Calculated properties

Co at the (11-23)[1-100] symmetric tilt grain boundary in hcp Ru, substituting on the most compressed Ru site, one solute atom per 0.83 nm² by r2SCAN (remark: this method missed its lab check) => solute binding energy relative to a substitutional site in bulk Ru, negative if bound -0.17 eV